Calculated properties

With r²SCAN, we obtain for CdZn4Se5 (I-4m2) a hole polaron mass of 0.74 m_e.

Calculations on gold-197 Mössbauer spectra of intermetallic Ca8PtAu2 (C2/m) with r²SCAN yield a quadrupole splitting (Au) of -1.54 mm/s, a field gradient Vzz (Au) of -13.9 ×10²¹ V/m² and a field gradient's asymmetry (Au) of 0.54.

Calculations on K8Br4Cl3 (C2/m) with r2SCAN+rVV10 yield a mean electron mass of 0.96 electron masses.

Calculations on holes in tetradymite (Bi2Te2S) (R-3m) with r2SCAN + SOC (remark: The undoped crystal's own electrons and holes change the coefficient by 10 μV/K or more up to 10¹⁸ per cm³ at 300 K, up to 10¹⁹ at 600 K and up to 10²⁰ at 900 K, and the second set's often at heavier doping and lower temperature too. Those values, of which some even have their sign reversed, hang on the gap, and on giving electrons and holes the same relaxation time. r2SCAN usually makes a gap too narrow. HSE06 gives these bands a gap of 0.18 eV) yield a Seebeck coefficient at 900 K (doping 1e+18 per cm³) of -24 μV/K and a Seebeck coefficient at 900 K (doping 1e+19 per cm³) of 46 μV/K.

With HSE, we obtain for MgCoFeO4 (P4122) a calculated least direct gap of 3.64 eV.

With r2SCAN+rVV10, we obtain for intermetallic Ba8Pd3Ag (R-3m) a field gradient Vzz (Pd) of -2.22 ×10²¹ V/m², a field gradient's asymmetry (Pd) of 0.67, a quadrupole coupling size (Pd) of 35.4 MHz, a highest NQR line (Pd) of 9.88 MHz, a field gradient Vzz (Ag) of -2.87 ×10²¹ V/m² and a field gradient's asymmetry (Ag) of 0.00.

Calculations on Si_V in zircon-type scandium vanadate (I4_1/amd) (in the growth regime where the defect forms most readily) with r2SCAN with HSE06 band edges (remark: further charges may be stable) yield a formation energy with Fermi level in mid gap of 0.95 eV.

Calculations on intermetallic Ti2CoPd9 (P4/mmm) with r²SCAN yield a quadrupole coupling size (Co) of 74.4 MHz and a highest NQR line (Co) of 15.9 MHz.

With HSE06 + SOC, we obtain for negative charge carriers (e⁻) in Ca4Nb2O9 (calcium niobium oxide) (P2_1/c) a highest power factor over relaxation time (900 K) of 23 ×10¹⁰ W/(m K² s).

Calculations on vanadium replacing Sr in ordered Ba0.8Sr0.2O (I4/m) (in the growth regime where the defect forms most readily) with r2SCAN with HSE06 band edges (remark: further charges may be stable) yield a formation energy with Fermi level in mid gap of -1.21 eV.

With r²SCAN, we obtain for SrHgAs2O7 (P-1) a quadrupole coupling size (Hg) of 198 MHz and a highest NQR line (Hg) of 104 MHz.

Experimentally, MgCu2 (Fd-3m) has a shear modulus of 36 GPa (Voigt average from measured stiffnesses), a C11 of 123 GPa and a C12 of 71.7 GPa. Calculations on intermetallic MgCu2 (Fd-3m) with GGA-PBEsol yield an isotropic shear modulus of 43.2 GPa, an isotropic Young's modulus of 114 GPa, an isotropic Poisson's ratio of 0.320, an elastic constant C11 of 150 GPa, an elastic constant C12 of 83.2 GPa and an elastic constant C13 of 83.2 GPa.

Calculations on intermetallic Ca2Co2Ga3 (C2/m) with r²SCAN yield a Curie Weiss temperature of -8.4 K.

Calculations on LaMn2Al9 (P6/mmm) with r2SCAN + SOC yield a magnetic anisotropy constant of -0.015 MJ/m³ and a magnetic anisotropy energy of -0.010 meV per magnetic atom.

With r2SCAN + SOC, we obtain for Cu3CrS4 (copper chromium sulfide) (I-42m) a magnetic anisotropy constant of 0.045 MJ/m³ and a magnetic anisotropy energy of 0.039 meV per magnetic atom.

Calculations on KInSnCl4 (I4mm) with r2SCAN+rVV10 shifted to the HSE06 gap yield an onset of direct absorption at 10 per μm of 2.80 eV.

Calculations on O_N in α-triphosphorus pentanitride (C2/c) (8f lattice site located at 0.13, 0.36, 0.19) with r2SCAN with HSE06 band edges yield a classical barrier to nonradiative capture (hole capture at charge -1) of 0.19 eV.

With r2SCAN+U, we obtain for MgNi2O4 (magnesium nickel oxide) (C2/m) an electron mass (at 14° from the normal to the ab plane) of 1.1 m_e, an electron mass (at 14° from a) of 1.1 m_e and an electron mass (along b) of 1.3 m_e.

With r²SCAN, we obtain for LaV3O9 (C2221) a rms displacement along one axis at 298 K (La) of 0.094 Å, a rms displacement along one axis at 298 K (V) of 0.113 Å and a rms displacement along one axis at 298 K (O) of 0.161 Å.

With r²SCAN, we obtain for iridium-193 Mössbauer spectra of Mn2IrSi (manganese iridium silicide) (I-4m2) a quadrupole splitting (Ir) of 1.54 mm/s, a field gradient Vzz (Ir) of 9.72 ×10²¹ V/m² and a field gradient's asymmetry (Ir) of 0.40.

Calculations on Ba2FeRhO6 (barium iron rhodium oxide) (Fm-3m) with HSE yield a calculated band gap of 0.26 eV.

Calculations on intermetallic Cu2AgAu (P4/mmm) with r²SCAN yield a field gradient Vzz (Au) of 1.54 ×10²¹ V/m², a field gradient's asymmetry (Au) of 0.00, a quadrupole coupling size (Au) of 20.4 MHz and a highest NQR line (Au) of 10.2 MHz.

With r2SCAN with HSE06 band edges, we obtain for W_Nb in indium niobate (C2/m) (in the growth regime where the defect forms most readily) (remark: further charges may be stable) a formation energy with Fermi level in mid gap of -0.75 eV.

With r²SCAN, we obtain for RhPd2Pt (P63/mmc) a field gradient Vzz (Pt) of -3.92 ×10²¹ V/m² and a field gradient's asymmetry (Pt) of 0.00.